{"formula": "regular C-C bond with added 2 F near the interface of SiO2 on the polar faces of 4H-SiC (model 4)", "case": "at a depth of 1.1 Å in 4H-SiC, measured from interface 1 between its Si face (0001) and SiO₂", "xc": "r2SCAN", "remark": "one site in one model; shallow levels aren't counted; the passivant doesn't stay bonded at the defect; the defect moves or rebonds away from this site", "stable charge state q at E_F = E_V (4H-SiC) [e]": 0.00, "q(E_F = E_C), 4H-SiC [e]": -2}
{"formula": "extra hydrogen atom in an interstitial position near the Al₂O₃/SiC(0001) boundary (4H polytype)", "case": "5.2 Å into the 4H-SiC from interface 1, the Si face, (0001), of 4H-SiC against Al2O3, bonded to 1 C + 1 Si at charge +1, bonded to 4 Si at charge -1", "xc": "r2SCAN", "remark": "one site in one model; shallow levels aren't counted", "stable charge state q at E_F = E_V (4H-SiC) [e]": 1, "q(E_F = E_C), 4H-SiC [e]": -1}